Calculated properties

r2SCAN predicts that LaMgGa2Al2 (P-3m1) has an ε2^inter(3 eV) of 16 and an ε2^inter(5 eV) of 7.7.

Experiment gives Ti2S3 (cubic, Fd-3m) a density of 3.584 g/cm³. r2SCAN predicts that Ti2S3 (Cc) has an elastic shear modulus of 60.2 GPa, a Young's modulus (Y) of 145 GPa, a Poisson's ratio of 0.20, a ρ_calc of 3.63 g/cc, a bulk modulus of elasticity of 81.1 GPa and a universal elastic anisotropy (AU) of 0.04.

r2SCAN gives Y3MnAl3Si2 (P-62m) an Y 4d projected DOS at the Fermi level (states/eV per Y atom) of 0.48, a Mn 3d projected DOS at the Fermi level (states/eV per Mn atom) of 0.90, an Al 3p projected DOS at the Fermi level (states/eV per Al atom) of 0.15 and a Si 3p projected DOS at the Fermi level (states/eV per Si atom) of 0.15.

r2SCAN predicts that NiCuZnGa (P4mm) has a plasma energy ħω_p of 7.54 eV, a Fermi velocity vF (rms) of 9.03 ×10⁵ m/s, a product of resistivity and mean free path of 7.93 ×10⁻¹⁶ Ω m², a smallest intraband plasma frequency of 7.52 eV, a largest intraband plasma frequency of 7.58 eV and a resistivity scaling figure of merit ρλ for the best axis of 7.79 ×10⁻¹⁶ Ω m².

r2SCAN gives Sr3RhC4 (C2/m) a R at λ = 450 nm of 28 %, a R at λ = 550 nm of 29 %, a R at λ = 633 nm of 27 % and a R at λ = 650 nm of 27 %.

r2SCAN gives Ag6AlF8 (P-3m1) a minimum Al–F interatomic distance of 1.81 Å and a minimum Ag–F interatomic distance of 2.33 Å.

r2SCAN predicts that Ti4Rh5In (P4/mmm) has a minimum Ti–Rh interatomic distance of 2.59 Å and a minimum Rh–In interatomic distance of 2.88 Å.

r2SCAN predicts that HfTi4In3 (P4/mmm) has a minimum Hf–In interatomic distance of 2.97 Å, a NN In–In separation of 2.97 Å and a NN Ti–Ti separation of 2.97 Å.

r2SCAN + spin-orbit coupling predicts that Li2TlAlO4 (I-42m) has a valence-band spin splitting of 21 meV and a conduction band spin-splitting energy of 0.00 meV.

r2SCAN gives Ba2SrGe2 (P4/mbm) a mean atoms-in-molecules (AIM) basin volume for Ba of 32.2 Å³, a mean atoms-in-molecules (AIM) basin volume for Sr of 28.5 Å³ and a mean atoms-in-molecules (AIM) basin volume for Ge of 40.8 Å³.

r2SCAN gives CrMn (Pm-3m) a d ln M/d ln V of 0.93 and a bulk modulus of elasticity of 83.1 GPa.

r2SCAN gives Y4Rh7Sb6 (Im-3m) an unscreened Drude plasma frequency ħω_p of 2.49 eV, a lowest plasmon energy of 15.57 eV, a −ε1/ε2 at 633 nm of 0.00, a total solar absorptance of an opaque surface of 48 %, a luminous transmittance T_lum for a 10 nm thin film of 27 % and a mean imaginary dielectric constant ε₂ due to interband transitions at wavelengths of 800 to 2500 nm of 30.